Simulation summary

Crystal	Symmetry	Case	Theory	Remark	Result
Mg6CdZnO8	P4/mmm	V_Mg[0] (site 3 of 3), 32-atom cell	DFT-PBEsol	doubtful: the moment doesn't fit the electron count, so bands are partly filled on this k-mesh	M_tot per cell 0.536 μ_B; largest local magnetic moment (spin contribution) 0.066 μ_B
ordered Cd0.5Mg0.5S	P3m1	V_Mg[0], 36-atom cell	DFT-PBE	doubtful: the moment doesn't fit the electron count, so bands are partly filled on this k-mesh	M_tot per cell 1.72 μ_B; largest local magnetic moment (spin contribution) 0.193 μ_B
ZrTiS3Se	P3m1	Sb_S (site 3 of 3), 1 in 12	PBE+D3(BJ)	doubtful	M_tot per cell 0.244 μ_B; largest local magnetic moment (spin contribution) 0.033 μ_B
YCdInO4	R3m	V_In[0], 28-atom cell	r²SCAN+D3(BJ)	-	M_tot per cell 3 μ_B; largest local magnetic moment (spin contribution) 0.597 μ_B
BiSbTe2	P3m1	Pb_Sb (site 3 of 3), 1 in 9	PBE+D3(BJ)	doubtful: the moment doesn't fit the electron count, so bands are partly filled on this k-mesh	M_tot per cell 0.506 μ_B; largest local magnetic moment (spin contribution) 0.028 μ_B
MgMnTi2O6	R3	neutral Mg vacancy, 40-atom cell	DFT-PBE	-	M_tot per cell 18 μ_B; largest local magnetic moment (spin contribution) 4.254 μ_B
SiO2	Ima2	N_O (site 3 of 3), 4.17% N	r²SCAN+D4	-	M_tot per cell 1 μ_B; largest local magnetic moment (spin contribution) 0.575 μ_B
Ga3SbAs2	P3m1	V_Sb[0], 24-atom cell	DFT (LDA)	doubtful	M_tot per cell 0.283 μ_B; largest local magnetic moment (spin contribution) 0.063 μ_B
In3P2Sb	P3m1	Si_Sb, 1 in 4	DFT (LDA)	doubtful: the moment doesn't fit the electron count, so bands are partly filled on this k-mesh	M_tot per cell 0.636 μ_B; largest local magnetic moment (spin contribution) 0.134 μ_B
cubic perovskite CaTiO3	-	Ti_Ca[0], 40-atom cell	DFT-PBE	doubtful	M_tot per cell 1.996 μ_B
inverse spinel Mg2SnO4	Imma	Ga_Sn, 1 in 4	r²SCAN+rVV10	doubtful	M_tot per cell 0.000 μ_B; largest local magnetic moment (spin contribution) 0.000 μ_B
AlB5N6	R3	V_N[0] (site 1 of 4), 48-atom cell	DFT-PBEsol	-	M_tot per cell 1 μ_B; largest local magnetic moment (spin contribution) 0.318 μ_B
ordered Mg0.5Cd0.5Te	P3m1	As_Te (next to 3 Cd and 1 Mg), 1 in 18	HSEsol	doubtful	M_tot per cell 1 μ_B
CaGeN2	I-42d	Sb substituting for Ge, 1 in 8	DFT-PBE	-	M_tot per cell 0.926 μ_B; largest local magnetic moment (spin contribution) 0.149 μ_B
ordered Ga0.5Al0.5N	P3m1	V_Ga[0], 36-atom cell	PW91	-	M_tot per cell 3 μ_B; largest local magnetic moment (spin contribution) 0.638 μ_B
BeO	P42/mnm	N substituting for O, 6.25% N	DFT (LDA)	-	M_tot per cell 1 μ_B; largest local magnetic moment (spin contribution) 0.679 μ_B
Mg2TaMoO6	R3	neutral Mg vacancy (site 1 of 2), 40-atom cell	DFT-PBEsol	not the ground state; doubtful: the moment doesn't fit the electron count, so bands are partly filled on this k-mesh	M_tot per cell 8.37 μ_B; largest local magnetic moment (spin contribution) 1.987 μ_B
Cd2SeSO8	Pm	neutral Cd vacancy (site 2 of 2), 24-atom cell	DFT-PBE	-	M_tot per cell 2 μ_B; largest local magnetic moment (spin contribution) 0.321 μ_B
Na4Mg4Sb3P	Cm	V_Na[0] (site 4 of 4), 48-atom cell	hybrid DFT (HSE06)	doubtful	M_tot per cell 1 μ_B
YSc2N3	Pmmm	C_N (site 2 of 4), 1 in 12	DFT-PBEsol	doubtful: the moment doesn't fit the electron count, so bands are partly filled on this k-mesh	M_tot per cell 0.718 μ_B; largest local magnetic moment (spin contribution) 0.297 μ_B
ordered Ge0.5Si0.5O2	C222_1	Fe_Si, 1 in 4	DFT (r2SCAN)	-	M_tot per cell 4 μ_B; largest local magnetic moment (spin contribution) 3.232 μ_B
pyrochlore La2Ti2O7	-	Nb_Ti, 1 in 8	DFT-PBEsol	doubtful: the moment doesn't fit the electron count, so bands are partly filled on this k-mesh	M_tot per cell 0.778 μ_B; largest local magnetic moment (spin contribution) 0.147 μ_B
RbNaH2O2	Pm	F_i[0], under +1% of biaxial strain in the (001) plane (on the ordered crystal's own axes), 36-atom cell	DFT (LDA)	doubtful	M_tot per cell 0.001 μ_B; largest local magnetic moment (spin contribution) 0.002 μ_B
WMoS3Te	-	Ta_W in a sheet, 25% Ta	DFT (LDA)	doubtful	M_tot per cell 0.000 μ_B; largest local magnetic moment (spin contribution) 0.000 μ_B